DFT results

anatase-based superlattice with TiO2 and GeO2 layers parallel to the (001) plane, 1 and 1 cation planes in turn, stress-free, space group I-4m2, the ideal anatase cell's axes a ≤ b, single domain at 0 K and fixed strain / DFT-LDA (remark: the same calculation in r2SCAN+rVV10 missed its lab check) / εr (E ⊥ layers, between ±1 MV/cm): 12.7 / induced dipole moment per unit volume perpendicular to the layers at 1 MV/cm: 1.04 μC/cm2 / energy stored per unit volume at 1 MV/cm along the layer normal: 0.52 J/cm³
β-Si3N4(0001) with OH and NH coverages of 6.0 and 6.0 nm⁻², etch step (*N)2(*NH)Si(OH) + HF(g) → (*N)2SiF(OH)···*NH2 (HF adding across the Si-N back bond (to *NH), with a neighbouring group of the surface as the proton's relay), 1.50 nm² supercell / r2SCAN+rVV10 (remark: not checked against measurements; the surface is metastable, as it has a lower form) / pre-reaction adsorption energy (negative = favorable): -0.59 eV / E(product) − E(separated reactants): 0.33 eV / energy change on forming the product from the separated reactants at the most favourable site identified: 0.27 eV
bixbyite In2O3 in Ia-3, Ni on In's site, charge -1, spin 1, on the In site with 6 O at a mean 2.18 Å, about S6 symmetry, nucleus: In with 6 O at 2.15 to 2.23 Å, 3.3 Å from the atom with the most spin, mean of 6 alike / HSE06 hybrid DFT (remark: the isotropic part lacks core polarization) / ¹¹⁵In isotropic hyperfine constant: -10.9 MHz / ¹¹⁵In anisotropic HF coupling A_aniso (A∥ = A_iso + 2A_aniso): -0.30 MHz
zincblende aluminium phosphide, H at the P position (H_P), 1×10²⁰ cm⁻³ defects in the +2 charge state, H displaced from the lattice site on relaxation, without phonon–carrier scattering / HSE06 (partly with r2SCAN force constants) + T-matrix and Boltzmann transport (remark: the same calculation in r2SCAN missed its lab check on dopants that give free carriers; the defect's scattering is probably a little low) / lattice thermal conductivity at 300 K with defect scattering from force-constant changes only: 38.4 W/m·K
gas-phase dissociative ionization e⁻ + Ru(acac)(CO) → Ru(acac)⁺ + CO + 2 e⁻, acac: acetylacetonato / ωB97M-V//ωB97X-D3(BJ) (remark: not checked against measurements) / 0 K thermochemical threshold energy: 8.79 eV
the gas-phase reaction VOCl3 + H2O → VOCl2(OH) + HCl / transition-state theory on CCSD(T)//PBE0-D3(BJ) (remark: not checked against measurements; the barrier from the reactants' complex may be much higher) / decadic logarithm of the rate per molecule (s⁻¹) at T = 200 °C with 100 Pa of the co-reactant: -4.0 / decadic logarithm of the rate per molecule (s⁻¹) at T = 300 °C with 100 Pa of the co-reactant: -2.8 / decadic logarithm of the rate per molecule (s⁻¹) at T = 400 °C with 100 Pa of the co-reactant: -1.9
intermediate structure of parallel bilayer WSe2 halfway between the AbA BcB and AbA CaC configurations, with -4% biaxial strain applied, stacking notation starts at the bottom, capitals mark anions / HSE06-D3(BJ) on r2SCAN+rVV10 geometries (remark: not checked against measurements; sensitive to the layer spacing, which this method didn't relax) / total energy minus that of the AbA BcB stacking sequence: 27.28 meV per unit cell
C vacancy near the interface of SiO2 on 4H-SiC(1-100), 5.6 Å into the 4H-SiC from interface 1, at a site bonded to 4 Si, Fermi level at the VBM of 4H-SiC, against graphite / HSE06 hybrid DFT (remark: one site in one model; not converged with the cell's size; an unsure charge correction; not checked against measurements) / E_f (q = -2): 9.56 eV / E_f (q = -3): 11.93 eV / E_f (q = -4): 14.57 eV
bare tetragonal W2N(001), of the β-Mo2N type, (dimethylamino)trimethylsilane adsorbed, 1.46 nm² cell / transition-state theory on r2SCAN+rVV10 (remark: not checked against measurements; the slab has a lower form) / Arrhenius E_des for intact molecular desorption at 250 °C: 1.69 eV / log10 of the pre-exponential factor for molecular desorption in s⁻¹ at 250 °C: 19.9 / decadic logarithm of the molecular desorption rate constant in s⁻¹ at 150 °C: -0.3 / decadic logarithm of the molecular desorption rate constant in s⁻¹ at 250 °C: 3.6 / decadic logarithm of the molecular desorption rate constant in s⁻¹ at 350 °C: 6.2 / decadic logarithm of the molecular desorption rate constant in s⁻¹ at 450 °C: 8.1
Pd2Si (dipalladium silicide) in P-62m, isolated 0.32 nm thick (11-20) slab, 5 atomic layers thick, different top and bottom surfaces, top Pd-terminated and truncated 0.44 Å above the next Pd layer down, conduction along [0001] at 300 K / RPBE on rescaled r2SCAN geometries (remark: not checked against measurements) / ballistic conductance per unit width for a Fermi level shift of -0.2 eV: 2.66 G₀/nm / ballistic conductance per unit width for a Fermi level shift of -0.1 eV: 2.37 G₀/nm / ballistic conductance per unit width for a Fermi level shift of +0.1 eV: 1.77 G₀/nm / ballistic conductance per unit width for a Fermi level shift of +0.2 eV: 2.15 G₀/nm
alpha-quartz SiO2 in P3221, interstitial F next to interstitial H, net spin 1 μB at charge +1 and 0 μB at charge 0, in a metastable form at charge +1 / HISS (remark: such values missed their lab check) / Eem^vert (e⁻ capture, initial q = +1): 6.59 eV / optical ionization energy (vertical) for hole detrapping from charge +1: 2.38 eV
the aqueous cleavage of the Si-O bond of Si(CH3)(OH)2-OSiH3 (a cluster model of a low-k organosilicate) by F⁻, 3 further explicit waters, etchant at 1 mol/L, associative path / DLPNO-CCSD(T)/CBS//B3LYP-D4 plus ωB97M-V/SMD solvation (remark: this method missed its lab check; the change with temperature is unreliable) / log10 of the Eyring rate constant per bond (s⁻¹) at 80 °C and 1 M etchant: 1.2
N on O's site in amorphous InGaZnO4 of low density (5.53 g/cm³), charge 0, with N bonded to Ga at 1.92 Å, In at 2.15 Å, In at 2.32 Å, In at 2.32 Å / r2SCAN meta-GGA (remark: a learned potential made the glass) / Bader partial charge on that nitrogen: -1.23 e
rutile stannic oxide, Hf at the Sn position (Hf_Sn), charge 0, atom: Sn with 6 O at 2.05 to 2.07 Å, 3.7 Å from the defect / HSE06 ΔSCF on r2SCAN geometries (remark: such values missed their lab check, which had only other elements) / change in tin 3d binding energy from its perfect-crystal value: -0.01 eV
gas-phase reaction NH3 + cyclo[NHSiH2NHSiH2] → NH2SiH2NHSiH2NH2, second reactant: a molecular model of a silazane ring of two Si; surface modeled: silicon nitride / r2SCAN-D4//ωB97X-D3(BJ) (remark: not checked against measurements; a structure keeps a stray imaginary mode) / 298 K reaction enthalpy: -90.6 kJ/mol
clean (2 × 1) Si(001) surface, band of the Si-Si stretch of SiH2 bonded to two Si (mixed with the motion of the slab's own bonds; Si-Si stretch of SiH2 bonded to Si; one mode per cell) at the reacting site after the step Si2H6(g) → Si2H5* + H* (at the two atoms of one dimer (bare Si and bare Si)), 2.4 nm² supercell / rev-vdW-DF2 (remark: not checked against measurements; the product may have lower forms) / IIR per cell (E ⊥ surface): 0.0 km/mol